DFT results

At the r2SCAN+rVV10 level, the point defect W(Sc) in orthorhombic ScZr2Fe [Pnma] (25% W) shows a density of states within about 0.4 eV of the Fermi level of 1.037 states/eV per atom.